Calculated properties

| compound | symmetry | case | theory | remark | result |
|---|---|---|---|---|---|
| AuBiNaRb | Ama2, #40 | - | GGA-PBEsol | doubtful | average high-frequency dielectric constant 11.87; zero-frequency electronic refractive index (directional average) 3.445 |
| Cd$_{3}$Mg$_{2}$S$_{3}$Te$_{2}$ | R3m, #160 | -0.8% [11$\bar{2}$0] uniaxial strain | HSE | without LO-TO splitting | top zone-centre optical mode 369 cm⁻¹ |